First-principles data

bare Co(0001) surface, surface Co atom (bonded to 9 Co, and to 2 C of the adsorbate; 0.1 Å above the adsorbate-free surface's top heavy atom) beside intact adsorbed hexafluorobutadiene, areal coverage of 1.19 per square nanometer by r2SCAN+rVV10 => length of the shortest cobalt–cobalt bond 2.43 Å, longest Co–Co bond 2.53 Å, min. Co-C bond length (C in adsorbate) 1.90 Å, longest Co–C bond length to the adsorbate 2.13 Å